Task: estimate the r2SCAN+U result for BiFe$_{2}$O$_{5}$ [Pbam, orthorhombic].
Answer: ΔH$_{f}$ -1.47 eV/atom

Task: estimate the r²SCAN result for MnFeCoSb [P2$_{1}$/m, monoclinic].
Answer: ΔH$_{f}$ 0.02 eV/atom